Simulation summary

compound, space group, system, method, remark, result
nickel monoaluminide, Pm-3m, "randomly distributed Re_Ni substitutional defects, c = 11.8/100 per lattice site, or 24% relative to Ni sites only", r2SCAN on PBEsol geometries, -, density of states at the Fermi level 0.45 states/(eV atom)
bare ZnO(10-10) in the wurtzite structure, -, "ordered monolayer of the phosphonic acid C11H26NO3P (R-PO(OH)2 → RPO3H* + H*, R = 11-aminoundecyl, H* on a surface anion), areal density 2.98 nm⁻², 1-molecule supercell", BEEF-vdW on rev-vdW-DF2 geometries, not checked against measurements, "reaction energy per molecule (from the uncoated surface and the gas, negative if favourable) -3.71 eV"
pristine Mo(100) after an uptake of 7.6 N atoms nm⁻², -, "recoil ejection of N from the surface, N atom 0.03 Å below the topmost atom, with 4 N-Mo bonds to the surface, recoil along the outward surface normal, 0.79 nm² cell, 0 K", r2SCAN molecular dynamics, not checked against measurements, outward kinetic energy left to the N once it has escaped (estimated after a recoil of 7.563 eV) 0.16 eV; outward kinetic energy left to the N once it has escaped (estimated after a recoil of 10.22 eV) 2.97 eV
α-cristobalite SiO2(101) with 4.9 single silanols per nm², -, "Ni atom (in a molecule with no bond to the surface; bonded to 4 O) of intact adsorbed Ni(acac)2, coverage 0.61 per nm²", r2SCAN ΔSCF on r2SCAN+rVV10 geometries, "its lab check passed, but had no case like this; its calibration, in a metal, may not carry over; functionals disagree widely; less sure for a transition metal in a compound", "core-level Ni 2p3/2 binding energy (from the vacuum level of the adsorbate-free surface, calibrated to one measured line) 860.56 eV"
In4AsP3, P-43m, "Te on P's site, an ordered alloy", HSE06 + a hydrogenic model with r2SCAN's band mass, this method missed its lab check, transition level above valence band (+1/0) 1.15 eV; transition level below conduction band (+1/0) 0.00 eV
bare monoclinic HfO2(-111), -, "C atom (bonded to H, O and 2 C) of intact adsorbed AlMe2(OiPr), coverage 0.76 per nm²", r2SCAN on r2SCAN+rVV10 geometries, -, "Bader charge of C (ground state) 0.53 e; Bader charge of C (with the core hole, counting its charge) -0.57 e; adsorbate's gain of Bader electrons with the core hole (which overstates the charge transfer) 0.14"
bond-breaking step that turns adsorbed SiF3I into adsorbed SiF3 plus iodine adatom on Co/Si-terminated CoSi2(110), -, -, rev-vdW-DF2, this method missed its lab check, activation barrier from the adsorbed reactant 0.30 eV; energy of the transition state relative to the gas-phase reactant -0.20 eV
c-elemental silicon, -, "defect pair of a zinc substitutional and a copper interstitial defect (Zn_Si–Cu_i), spin magnetic moments of 1 and 0 μB in charge states 0 and -1, respectively", HISS, this method missed its lab check, transition level above valence band (0/-1) 0.51 eV; transition level below conduction band (0/-1) 0.92 eV
"RuCl4 + HI → RuHCl4I (gas phase, oxidative addition)", -, -, transition-state theory with Eckart tunneling on PW6B95-D3(BJ)//ωB97X-D3(BJ), "the same calculation in ωB97M-V missed its lab check on rates; a ground state's spin is unsure; spin-contaminated; needs a change of spin, so may be far slower; a far lower saddle may exist; may be far slower at low pressure; a path in another spin may be far faster", "log10 of the rate constant in cm³ molecule⁻¹ s⁻¹ (100 °C, triplet path, high-pressure limit) -30.0; log10 of the rate constant in cm³ molecule⁻¹ s⁻¹ (200 °C, triplet path, high-pressure limit) -26.2; log10 of the rate constant in cm³ molecule⁻¹ s⁻¹ (300 °C, triplet path, high-pressure limit) -23.7; log10 of the rate constant in cm³ molecule⁻¹ s⁻¹ (400 °C, triplet path, high-pressure limit) -21.9"
a-InZnO (In:Zn = 2:1), -, "O atom (bonded to 3 In and 1 Zn; 3.12 Å from the defect) at an O vacancy (charge 0; the missing O was bonded to 3 In; nearest metals In at 1.9 Å, In at 2.0 Å, In at 2.5 Å, Zn at 3.0 Å and Zn at 3.1 Å)", r2SCAN, not checked against measurements; a learned potential made the glass; with the core hole its sign may differ, initial-state O 1s binding-energy shift (relative to its element's mean in the defect-free film) -0.02 eV; initial-state O 1s binding-energy shift (relative to the same atom without the defect) 0.27 eV
AlSb (space group F-43m) doped with 2.7×10²⁰ cm⁻³ Be occupying 1.56% of the Al sublattice, -, "ordered array of neutral impurities with -43m local symmetry, at the pure host's r2SCAN+rVV10 lattice parameters", r2SCAN, not checked against measurements, mean nearest-neighbor distance of Be 2.490 Å; displacement of Be from the lattice site 0.00 Å; mean nearest-neighbor distance of the replaced atom in the undoped host 2.667 Å
"•As≡Ga3 dangling bond with an added F, near the interface of HfO2 on GaAs(110)", -, "d = 1.1 Å from interface 2 into GaAs, lower GaAs(110)/HfO2 interface", HSE06, one site in one model; one charge is only metastable; a lower structure may be missing; the passivant also bonds to other atoms; the passivant doesn't stay bonded at the defect; the defect moves or rebonds away from this site; a nearby site is lower; a lower state of another sort isn't counted; its depth differs with its charge; this method missed its lab check, transition level above valence band of GaAs (0/-1) -1.54 eV
regular As-As bond near the Al2O3/As-terminated GaAs(001) interface, -, "1.5 Å into the GaAs from interface 2, the lower As-terminated (001) face of GaAs against Al2O3, at a site bonded to 1 Al + 1 As + 2 Ga", HISS, one site in one model; shallow levels aren't counted; a lower state of another sort isn't counted; a charge may be bound only by the small cell, stable charge with the Fermi level at the VBM of GaAs 0.00 e; stable charge with the Fermi level at the CBM of GaAs -1 e
V_P near the interface of an Al2O3 layer on the In-terminated InP(001) surface, -, "8.0 Å into the InP from interface 1, the upper cation-terminated (001) face of InP against Al2O3, site bonded to 4 In", r2SCAN, one site in one model; a metastable level in HSE06; the same calculation in HSE06 missed its lab check, transition level above valence band of InP (+1/0) 0.84 eV; transition level above valence band of InP (0/-1) 0.71 eV
substitutional In on the S site in freestanding 1T-HfS2 monolayer, -, -, HSE06, depends on the cell's size; not checked against measurements, formation energy when neutral (from solid In and α-S) 4.23 eV
clean (10-10) face of beta-Si3N4, -, "etch step HF(g) → F (on 1 Si) + H (on 1 N), with the surface's N-Si parted (HF splitting its H-F bond, starting over Si and N), A_cell = 1.32 nm²", RPBE//r2SCAN+rVV10, not checked against measurements, adsorption energy before reaction (negative if bound) -0.31 eV; reaction energy (from the separated reactants to the product) -2.26 eV
hexagonal 2H-MoTe2 (P63/mmc) with Te sites 1% occupied by Sb (2.6×10²⁰ dopants/cm³), -, "layered bulk crystal, periodic neutral dopants, pristine r2SCAN+rVV10 cell, no SOC", r2SCAN on r2SCAN+rVV10 geometries, not checked against measurements, energy of the conduction valley at K relative to the band edge (undoped host) 0.138 eV; change on doping in the energy of the conduction valley at K relative to the band edge -0.001 eV; depth of the valence valley at K below the valence band edge (undoped host) 0.071 eV; change on doping in the depth of the valence valley at K below the valence band edge 0.000 eV
a-GaZnO (Ga:Zn = 1:2), -, "Zn atom (neighbours O at 1.98, 2.09 and 2.10 Å; H at 1.75 Å; nearest metal Ga at 2.74 Å; 1.68 Å from the defect) at an O vacancy holding one H (charge 0; as H on metal; the missing O was bonded to 2 Ga and 1 Zn; nearest metals Zn at 1.7 Å, Ga at 2.1 Å, Ga at 2.1 Å, Ga at 3.4 Å and Zn at 3.4 Å)", r2SCAN, a learned potential made the glass; it may ionize in a larger cell; this form is never the stable one in HSE06, net s spin on the atom (in its PAW sphere) 0.008 electrons; net p spin on the atom (in its PAW sphere) 0.012 electrons; net d spin on the atom (in its PAW sphere) 0.014 electrons
bare amorphous InGaZnO4 substrate, -, "surface Zn atom (bonded to 3 O, and to C of the adsorbate; 1.1 Å below the adsorbate-free surface's top heavy atom; one of 2 alike) beside adsorbed InCp (with a ligand detached from its metal), adsorbed at a surface density of 0.86 × 10¹⁴ per cm²", r2SCAN on r2SCAN+rVV10 geometries, "one small patch, and a learned potential made the glass; partly dissociated, with a bond stretched by over 18%", "Bader charge of Zn (ground state) 1.25 e; Bader charge of Zn (with the core hole, counting its charge) 1.79 e"
amorphous In-Ga-Zn oxide (In:Ga:Zn = 3:1:1), -, nearest metal to an H on metal at an O vacancy holding two H (charge +2), HSE06 ΔSCF on r2SCAN geometries, not checked against measurements; a learned potential made the glass, scatter (1σ) of the core-level In 3d binding-energy shift (over 4 sites where that is In) 0.26 eV
amorphous In-Ga oxide (In:Ga = 1:1), -, "Ga atom (bonded to 6 O; 2.93 Å from the defect) at interstitial H (charge -1; as H on metal; nearest metals Ga at 1.7 Å, In at 1.9 Å, Ga at 2.9 Å, Ga at 3.0 Å and In at 3.5 Å)", r2SCAN, such values missed their lab check; a learned potential made the glass; usually not the lowest form at this charge, quadrupole coupling C_Q of ⁷¹Ga 14.9 MHz; field-gradient asymmetry η 0.41
aqueous species Co(C6H18N4)(H2O)2²⁺, -, "octahedral, quartet, ligand bound by 4 amine N; ligand, in any protonation state: triethylenetetramine", B3LYP-D4/C-PCM with 12 explicit outer waters, -, mean bond length from Co to the ligand's amine N 2.175 Å; mean bond length from Co to water 2.175 Å; number of hydrogen bonds donated to the outer waters 7; number of hydrogen bonds accepted from the outer waters 2
"ReCl5 + (CH3)2NNH2 → Re(CH3N(CH3)NH)Cl4 + HCl (protonolysis, gas phase)", -, -, ωB97M-V//ωB97X-D3(BJ), -, Eckart tunneling factor at the highest transition state (100 °C) 1; Eckart tunneling factor at the highest transition state (200 °C) 1; Eckart tunneling factor at the highest transition state (300 °C) 1; Eckart tunneling factor at the highest transition state (400 °C) 1
layered hexagonal (held flat) Al0.75Sc0.25N with Hf on 6.25% of the cation sites and compensating vacancies on 2.08% of the cation sites, -, "clamped to the wurtzite phase's (0001) plane at -1% biaxial strain, one quasi-random Al32Sc12Hf3N48 cell", HSE06 on r2SCAN+rVV10 geometries, this method missed its lab check, computed band gap (counting any defect levels) 2.74 eV